Computed values

Within transition-state theory on r2SCAN+rVV10, the reaction Si-O + NH3 → Si-NH2 + H-O of one molecule with one Si-O bond in ZrSiO4 glass (one representative site: d(Si–O) = 1.68 Å, attacked Si neighbors 4 O, leaving O neighbors 2 Si + 1 Zr, ∠Si–O–X = 87°, 123° from this bond) (remark: not checked against measurements; a learned potential made the glass; other bonds change too; the search is unsure in glasses with a metal; the highest of 3 saddles; rough, as the saddle's unstable mode wasn't resolved; a higher saddle may lie on the way; no tunnelling or back reaction) is found to have a log10 of the rate per bond in s⁻¹ (in equilibrium with the gas at 1 bar, 400 °C) of -13.1 and a log10 of the rate per bond in s⁻¹ (in equilibrium with the gas at 1 bar, 900 °C) of -5.5.